Formula  Space group  System  Functional  Result
RhPtZn4Ge2  P-6m2, no. 187  -  r2SCAN  avg. Bader vol. (Rh) 18.1 Å3; avg. Bader vol. (Pt) 21.1 Å3; avg. Bader vol. (Zn) 13.1 Å3; avg. Bader vol. (Ge) 16.2 Å3
SrSb2  Pnma, no. 62  -  r²SCAN+rVV10  lightness (L*) 74; a* value 2; CIE 1976 b* coordinate -7; colour coordinate C* (CIELAB) 7
Sc6GeAs2S3  C2/m, no. 12  -  r2SCAN  reflectivity (450 nm) 34 %; reflectivity (550 nm) 36 %; reflectivity (633 nm) 36 %; reflectivity (650 nm) 35 %
Ba3Ir4Zn2  C2/m, no. 12  193Ir Mössbauer spectrum  r2SCAN  average isomer shift relative to Ir metal 1.39 mm/s